First-principles data

Calculations on tetragonal ScGeTaO6 [P42nm] with r2SCAN meta-GGA yield an occupation n_5d per Ta atom of 2.3, an occupied Ta 5d band centre relative to the VBM of -4.08 eV, an occupation n_2p per O atom of 5.0 and an occupied O 2p band centre relative to the VBM of -2.78 eV.
Calculations on orthorhombic Cr2AsN [Pmmn] with r2SCAN meta-GGA yield an occupation n_3d per Cr atom of 4.7, a DOS-weighted average of E − EF over occupied Cr 3d states of -3.11 eV, an occupation n_4s per As atom of 1.6, a DOS-weighted average of E − EF over occupied As 4s states of -12.04 eV, an occupation n_4p per As atom of 3.7 and a DOS-weighted average of E − EF over occupied As 4p states of -3.97 eV.
Calculations on tetragonal InAu2Mg2 [P4/mbm] with r2SCAN meta-GGA yield an occupation n_5d per Au atom of 9.8, a DOS-weighted average of E − EF over occupied Au 5d states of -5.22 eV, an occupation n_5s per In atom of 1.5, a DOS-weighted average of E − EF over occupied In 5s states of -5.67 eV, an occupation n_5p per In atom of 2.8 and a DOS-weighted average of E − EF over occupied In 5p states of -3.28 eV.
Calculations on Tl2Ba2CuO6 [Cmce] with r²SCAN+U yield an occupation n_6s per Tl atom of 1.0, an occupied Tl 6s band centre relative to the VBM of -6.81 eV, an occupation n_6p per Tl atom of 0.7, an occupied Tl 6p band centre relative to the VBM of -4.34 eV, an occupation n_5p per Ba atom of 5.9 and an occupied Ba 5p band centre relative to the VBM of -11.50 eV.
Calculations on cubic InKFr2F6 [Fm-3m] with r2SCAN meta-GGA yield an occupation n_3p per K atom of 6.0, an occupied K 3p band centre relative to the VBM of -9.12 eV, an occupation n_5s per In atom of 0.4, an occupied In 5s band centre relative to the VBM of -3.29 eV, an occupation n_5p per In atom of 0.6 and an occupied In 5p band centre relative to the VBM of -2.06 eV.
Calculations on monoclinic Pr3Si2O8Cl [C2/c] with r2SCAN meta-GGA yield an occupation n_3p per Cl atom of 5.4 and an occupied Cl 3p band centre relative to the VBM of -1.53 eV.
With r2SCAN meta-GGA, we obtain for tetragonal Ga4ZnCdS8 [P-4] an occupation n_4p per Ga atom of 1.7, an occupation n_3p per S atom of 4.7 and an occupied S 3p band centre relative to the VBM of -2.12 eV.
Calculations on orthorhombic Sn4In2NiY2 [Cmmm] with r2SCAN meta-GGA yield an occupation n_4d per Y atom of 2.2, a DOS-weighted average of E − EF over occupied Y 4d states of -2.02 eV, an occupation n_3d per Ni atom of 8.9, a DOS-weighted average of E − EF over occupied Ni 3d states of -1.83 eV, an occupation n_5s per In atom of 1.2 and a DOS-weighted average of E − EF over occupied In 5s states of -5.49 eV.
Calculations on CrPd3Au4 [Immm] with r2SCAN meta-GGA yield an occupation n_3d per Cr atom of 4.9, a DOS-weighted average of E − EF over occupied Cr 3d states of -1.54 eV, an occupation n_4d per Pd atom of 9.4, a DOS-weighted average of E − EF over occupied Pd 4d states of -2.40 eV, an occupation n_5d per Au atom of 9.7 and a DOS-weighted average of E − EF over occupied Au 5d states of -4.24 eV.
Calculations on monoclinic C6H7N3O2 [P21/c] with r²SCAN+rVV10 yield an occupation n_2p per N atom of 3.3 and an occupied N 2p band centre relative to the VBM of -6.24 eV.
Calculations on BaLaMg2Sn2 [P-3m1] with r2SCAN meta-GGA yield an occupation n_5s per Sn atom of 1.6, a DOS-weighted average of E − EF over occupied Sn 5s states of -7.60 eV, an occupation n_5p per Sn atom of 3.9 and a DOS-weighted average of E − EF over occupied Sn 5p states of -2.15 eV.
Calculations on tetragonal Pd2NiCo [P4/mmm] with r2SCAN meta-GGA yield an occupation n_3d per Co atom of 7.6, a DOS-weighted average of E − EF over occupied Co 3d states of -2.68 eV, an occupation n_3d per Ni atom of 8.8, a DOS-weighted average of E − EF over occupied Ni 3d states of -1.89 eV, an occupation n_4d per Pd atom of 9.3 and a DOS-weighted average of E − EF over occupied Pd 4d states of -3.39 eV.
Calculations on hexagonal SnPd2Y [P63/mmc] with r2SCAN meta-GGA yield an occupation n_5p per Sn atom of 2.9 and a DOS-weighted average of E − EF over occupied Sn 5p states of -2.99 eV.
With r2SCAN meta-GGA, we obtain for CeCu2NpO2S2 [P4mm] an occupation n_5d per Ce atom of 1.3, an occupied Ce 5d band centre relative to the VBM of -5.41 eV, an occupation n_4f per Ce atom of 1.2, an occupied Ce 4f band centre relative to the VBM of -0.59 eV, an occupation n_3d per Cu atom of 9.8 and an occupied Cu 3d band centre relative to the VBM of -3.44 eV.
Calculations on orthorhombic Au2O3 [Fdd2] with r2SCAN meta-GGA yield an occupation n_5d per Au atom of 8.8, an occupied Au 5d band centre relative to the VBM of -3.76 eV, an occupation n_2p per O atom of 4.9 and an occupied O 2p band centre relative to the VBM of -3.59 eV.
Calculations on Ag5ZnSb [P4/mmm] with r2SCAN meta-GGA yield an occupation n_5p per Sb atom of 3.8 and a DOS-weighted average of E − EF over occupied Sb 5p states of -2.95 eV.
Calculations on trigonal VScNaBr6 [P-31c] with r²SCAN+U+rVV10 yield an occupation n_3d per Sc atom of 1.5, an occupation n_3d per V atom of 3.7, an occupied V 3d band centre relative to the VBM of -0.80 eV, an occupation n_4p per Br atom of 5.5 and an occupied Br 4p band centre relative to the VBM of -2.94 eV.
With r2SCAN meta-GGA, we obtain for tetragonal GaRu5Ge4 [P4/mmm] an occupation n_4d per Ru atom of 7.5, a DOS-weighted average of E − EF over occupied Ru 4d states of -2.65 eV, an occupation n_4s per Ga atom of 1.0, a DOS-weighted average of E − EF over occupied Ga 4s states of -7.70 eV, an occupation n_4p per Ga atom of 2.0 and a DOS-weighted average of E − EF over occupied Ga 4p states of -4.34 eV.
With r2SCAN meta-GGA, we obtain for tetragonal AuCu2Y2 [P4/mbm] an occupation n_4d per Y atom of 2.2, a DOS-weighted average of E − EF over occupied Y 4d states of -2.30 eV, an occupation n_3d per Cu atom of 9.7, a DOS-weighted average of E − EF over occupied Cu 3d states of -3.46 eV, an occupation n_5d per Au atom of 9.6 and a DOS-weighted average of E − EF over occupied Au 5d states of -4.70 eV.
With r2SCAN meta-GGA, we obtain for orthorhombic Mg3Sc2La3 [Immm] an occupation n_5d per La atom of 2.8, a DOS-weighted average of E − EF over occupied La 5d states of -1.11 eV, an occupation n_4f per La atom of 0.1, a DOS-weighted average of E − EF over occupied La 4f states of -0.60 eV, an occupation n_3d per Sc atom of 1.8 and a DOS-weighted average of E − EF over occupied Sc 3d states of -0.79 eV.
With r2SCAN meta-GGA, we obtain for orthorhombic Ru2Y7Se2 [Imm2] an occupation n_4d per Y atom of 2.0, a DOS-weighted average of E − EF over occupied Y 4d states of -1.80 eV, an occupation n_4d per Ru atom of 7.5, a DOS-weighted average of E − EF over occupied Ru 4d states of -1.86 eV, an occupation n_4p per Se atom of 4.7 and a DOS-weighted average of E − EF over occupied Se 4p states of -4.46 eV.
With r2SCAN meta-GGA, we obtain for tetragonal Ir2CeSi [I41/amd] an occupation n_3p per Si atom of 2.7 and a DOS-weighted average of E − EF over occupied Si 3p states of -4.26 eV.
Calculations on cubic Ga5Sc3O12 [Ia-3d] with r2SCAN meta-GGA yield an occupation n_3d per Sc atom of 1.1, an occupied Sc 3d band centre relative to the VBM of -2.32 eV, an occupation n_4s per Ga atom of 0.5, an occupied Ga 4s band centre relative to the VBM of -5.29 eV, an occupation n_4p per Ga atom of 0.7 and an occupied Ga 4p band centre relative to the VBM of -3.25 eV.
With r2SCAN meta-GGA, we obtain for trigonal Sn2Pd4Ti3 [P-3m1] an occupation n_3d per Ti atom of 2.8, a DOS-weighted average of E − EF over occupied Ti 3d states of -1.94 eV, an occupation n_4d per Pd atom of 9.3, a DOS-weighted average of E − EF over occupied Pd 4d states of -3.66 eV, an occupation n_5s per Sn atom of 1.3 and a DOS-weighted average of E − EF over occupied Sn 5s states of -8.45 eV.
With r2SCAN meta-GGA, we obtain for hexagonal GaNiDy3S7 [P63] an occupation n_5d per Dy atom of 1.8, an occupation n_3d per Ni atom of 8.5, an occupied Ni 3d band centre relative to the VBM of -2.24 eV, an occupation n_4s per Ga atom of 0.9, an occupied Ga 4s band centre relative to the VBM of -7.93 eV and an occupation n_4p per Ga atom of 1.7.
Calculations on tetragonal In3Pt4Ba2Sb [P-4m2] with r2SCAN meta-GGA yield an occupation n_5p per Ba atom of 6.0, a DOS-weighted average of E − EF over occupied Ba 5p states of -13.54 eV, an occupation n_5d per Pt atom of 9.2, a DOS-weighted average of E − EF over occupied Pt 5d states of -3.05 eV, an occupation n_5s per In atom of 1.4 and a DOS-weighted average of E − EF over occupied In 5s states of -5.71 eV.
With r2SCAN meta-GGA, we obtain for orthorhombic Ni2BaP4 [Fddd] an occupation n_5p per Ba atom of 6.0, a DOS-weighted average of E − EF over occupied Ba 5p states of -13.09 eV, an occupation n_3d per Ni atom of 8.9, a DOS-weighted average of E − EF over occupied Ni 3d states of -2.31 eV, an occupation n_3p per P atom of 3.7 and a DOS-weighted average of E − EF over occupied P 3p states of -4.43 eV.
Calculations on monoclinic Al13Ru4 [C2/m] with r2SCAN meta-GGA yield an occupation n_4d per Ru atom of 7.7, a DOS-weighted average of E − EF over occupied Ru 4d states of -2.72 eV, an occupation n_3p per Al atom of 2.1 and a DOS-weighted average of E − EF over occupied Al 3p states of -3.98 eV.
With r²SCAN+rVV10, we obtain for monoclinic ReTlOBr4 [C2/m] an occupation n_6s per Tl atom of 1.9, a DOS-weighted average of E − EF over occupied Tl 6s states of -4.42 eV, an occupation n_6p per Tl atom of 0.7, a DOS-weighted average of E − EF over occupied Tl 6p states of -3.47 eV, an occupation n_5d per Re atom of 4.8 and a DOS-weighted average of E − EF over occupied Re 5d states of -4.32 eV.
Calculations on orthorhombic Ga2AuLa [Cmcm] with r2SCAN meta-GGA yield an occupation n_5d per La atom of 2.0, a DOS-weighted average of E − EF over occupied La 5d states of -2.22 eV, an occupation n_4f per La atom of 0.1, a DOS-weighted average of E − EF over occupied La 4f states of -1.71 eV, an occupation n_5d per Au atom of 9.4 and a DOS-weighted average of E − EF over occupied Au 5d states of -5.31 eV.
With r2SCAN meta-GGA, we obtain for monoclinic BiCsBrF3 [C2/m] an occupation n_4p per Br atom of 5.6, an occupied Br 4p band centre relative to the VBM of -0.59 eV, an occupation n_2p per F atom of 5.7 and an occupied F 2p band centre relative to the VBM of -3.09 eV.
With r2SCAN meta-GGA, we obtain for SrAu2Zn [R-3m] an occupation n_5d per Au atom of 9.8, a DOS-weighted average of E − EF over occupied Au 5d states of -4.83 eV, an occupation n_3d per Zn atom of 10 and a DOS-weighted average of E − EF over occupied Zn 3d states of -7.70 eV.